Computed values

crystal; space group; theory; calculated widest gap in the density of states around E_F [eV]; calculated energy of the lowest unoccupied state relative to the highest occupied state [eV]
CsHPtF6; C2, No. 5; GGA-PBEsol; 2.270; 2.270